When amorphous In-Ga-Zn oxide (In:Ga:Zn = 2:1:1) (defect-free) is calculated with LAK on r2SCAN geometries (remark: such values missed their lab check, which had only other elements; a learned potential made the glass), the mean absolute C_Q(¹¹⁵In), avg. of 7 quenched samples is 197 MHz, the mean absolute C_Q(¹¹⁵In), min. of 7 quenched samples is 182 MHz, the ¹¹⁵In NMR quadrupolar coupling C_Q (mean absolute value, maximum over 7 melt-quench models) is 207 MHz and the scatter (1σ) of the mean size of the quadrupole coupling C_Q of ¹¹⁵In (over 7 quenched samples) is 8 MHz.